Computed values

Task: estimate the SCAN+rVV10 result for a neutral phosphorus-on-aluminum antisite defect (PAl) (site 2 of 3) in Al3Ga3PAs5 in P1 (relative to the pure elements, supercell of 24 atoms) (remark: doubtful: it includes the strain energy of another functional's geometry).
Answer: defect formation energy 3.0 eV

Task: estimate the r²SCAN result for SnAg4Se5(001) surface in I4/m (slab thickness = 5.5 Å).
Answer: work function 5.6 eV